Simulation summary

| formula | space group | case | functional | volume per atom [Å3/atom] |
|---|---|---|---|---|
| Ga2PSb | R3m, rhombohedral | -1% equibiaxial strain in (0001) | revTPSS | 24 |